First-principles data

compound	symmetry	system	theory	remark	highest optical phonon frequency at Γ [cm-1]
Sc₃LiAl₂	P4/mmm	-	SevenNet-l3i5 (machine-learned potential)	without LO-TO splitting	314
ordered Ga₀.₄Al₀.₆P	I4̄m2	lattice fixed to that of Ga₂Al₃As₅	PET-MAD-S 1.6 (machine-learned potential)	without LO-TO splitting	438
Hg₂Te₂Se₃S	Cm	-	rVV10	without LO-TO splitting	270
LiSb₃O₄Cl₂	Amm2	-	PBE0	without LO-TO splitting	588